transition-state theory on r2SCAN+rVV10 predicts that the reaction O-H* + HfCl4 → O-HfCl3* + HCl at a full inhibitor layer of ethanol (bound by EtOH + OH* → C2H5O* + H2O; 5.9 per nm²), less one molecule per cell, on amorphous HfO2 with 6.7 OH per nm² (1.19 nm² cell, gas at 10 Pa) (remark: not checked against measurements; one patch of a glass that a learned potential made; with estimated vibrations) has a log10 of the net rate per site in s⁻¹ at 150 °C, ignoring competing reactions of -6.0, a log10 of the net rate per site in s⁻¹ at 250 °C, ignoring competing reactions of -5.1 and a log10 of the net rate per site in s⁻¹ at 350 °C, ignoring competing reactions of -4.5. transition-state theory on optB88-vdW//r2SCAN+rVV10 predicts that the reaction [C5H9O2]* + HfCl4 → Cl* + [C5H9O2]HfCl3 at a full inhibitor layer of pivalic acid (bound by tBuCOOH + OH* → C5H9O2* + H2O; 2.8 per nm²), less one molecule per cell, on a-SiO₂ with an OH site density of 4.1 sites/nm² (10 Pa gas pressure, 1.45 nm² cell) (remark: not checked against measurements; one patch of a glass that a learned potential made; the slab has a lower form; with estimated vibrations) has a log10 of the net rate per site in s⁻¹ at 150 °C, ignoring competing reactions of -5.7, a log10 of the net rate per site in s⁻¹ at 250 °C, ignoring competing reactions of -3.5 and a log10 of the net rate per site in s⁻¹ at 350 °C, ignoring competing reactions of -3.0. transition-state theory on rev-vdW-DF2//r2SCAN+rVV10 predicts that the reaction MoF6 → MoF5* + F* on pristine Ru(0001) (10 Pa gas pressure, 1.01 nm² cell) (remark: this method missed its lab check on sticking probabilities) has a log10 of the net rate per site in s⁻¹ at 150 °C, ignoring competing reactions of 4.2, a log10 of the net rate per site in s⁻¹ at 250 °C, ignoring competing reactions of 4.2, a log10 of the net rate per site in s⁻¹ at 350 °C, ignoring competing reactions of 3.0 and a log10 of the net rate per site in s⁻¹ at 450 °C, ignoring competing reactions of 0.8. transition-state theory on ωB97M-V//r2SCAN+rVV10 gives the reaction [C4H7O2]* + HfCl4 → Cl* + [C4H7O2]HfCl3 at a full inhibitor layer of butanoic acid (bound by nPrCOOH + NH2* → C4H7O2* + NH3; 4.3 per nm²) on non-crystalline Si₃N₄ with 4.3 surface NH₂ and 4.3 surface NH per square nanometer (10 Pa gas pressure, 1.16 nm² cell) (remark: not checked against measurements; a higher saddle may lie on the way; an unconfirmed saddle; its edge-sharing tetrahedra may be unusually reactive; one patch of a glass that a learned potential made; the separated products may be too high; the slab has a lower form; with estimated vibrations) a log10 of the net rate per site in s⁻¹ at 150 °C, ignoring competing reactions of -23.0, a log10 of the net rate per site in s⁻¹ at 250 °C, ignoring competing reactions of -17.2 and a log10 of the net rate per site in s⁻¹ at 350 °C, ignoring competing reactions of -14.7. transition-state theory on HSE06-D3(BJ)//r2SCAN+rVV10 predicts that the reaction [C6H5N]H* + MoCp2H2 → [C6H5N]MoH(C5H5)2* + H2 (MoCp2H2 = bis(cyclopentadienyl)dihydridomolybdenum) at a full inhibitor layer of aniline (bound by aniline + OH* → C6H6N* + H2O; 4.5 per nm²) on a-Al₂O₃ with an OH site density of 7.2 sites/nm² (10 Pa gas pressure, 1.11 nm² cell) (remark: not checked against measurements; from a constrained structure, not a true saddle; one patch of a glass that a learned potential made; the final products' energy is unknown; the slab has a lower form; with estimated vibrations) has a log10 of the net rate per site in s⁻¹ at 150 °C, ignoring competing reactions of -73.0, a log10 of the net rate per site in s⁻¹ at 250 °C, ignoring competing reactions of -59.2 and a log10 of the net rate per site in s⁻¹ at 350 °C, ignoring competing reactions of -49.9. transition-state theory on r2SCAN+rVV10 predicts that the reaction aniline → C6H6N* + H* (by C-H scission) on bare Cu(111) (0.88 nm² cell, gas at 10 Pa) (remark: this method missed its lab check on sticking probabilities; assumes that the H is carried off; with estimated vibrations) has a log10 of the net rate per site in s⁻¹ at 150 °C, ignoring competing reactions of -3.4, a log10 of the net rate per site in s⁻¹ at 250 °C, ignoring competing reactions of -2.5, a log10 of the net rate per site in s⁻¹ at 350 °C, ignoring competing reactions of -2.1 and a log10 of the net rate per site in s⁻¹ at 450 °C, ignoring competing reactions of -1.8. transition-state theory on r2SCAN+rVV10 gives the reaction [CH2O]* + Mo(PhEt)2 → [CH2O]Mo(PhEt)* + PhEt (Mo(PhEt)2 = bis(ethylbenzene)molybdenum) at a full inhibitor layer of trimethoxy(propyl)silane (bound by Si(nPr)(OMe)3 → SiC5H13O2* + CH2O* + ½ H2; 2.0 per nm²) on pristine W(110) (10 Pa gas pressure, 1.48 nm² cell) (remark: not checked against measurements; from a constrained structure, not a true saddle; the true top may be higher; with estimated vibrations) a log10 of the net rate per site in s⁻¹ at 150 °C, ignoring competing reactions of -18.6, a log10 of the net rate per site in s⁻¹ at 250 °C, ignoring competing reactions of -15.6 and a log10 of the net rate per site in s⁻¹ at 350 °C, ignoring competing reactions of -13.6. transition-state theory on r2SCAN+rVV10 gives the reaction MoO2Cl2 → MoO2Cl* + Cl* at a full inhibitor layer of trichloro(propyl)silane (bound by Si(nPr)Cl3 → SiC3H7* + 3 Cl*; 2.0 per nm²), less one molecule per cell, on bare Mo(110) (1.54 nm² cell, gas at 10 Pa) (remark: not checked against measurements; an unconfirmed saddle; the inhibitors move aside, over an unknown barrier; the product can fall back, so it assumes a further step that takes 1 s; the reference layer relaxed to a lower form; with estimated vibrations) a log10 of the net rate per site in s⁻¹ at 250 °C, ignoring competing reactions of 2.0, a log10 of the net rate per site in s⁻¹ at 400 °C, ignoring competing reactions of 1.6 and a log10 of the net rate per site in s⁻¹ at 550 °C, ignoring competing reactions of 1.3.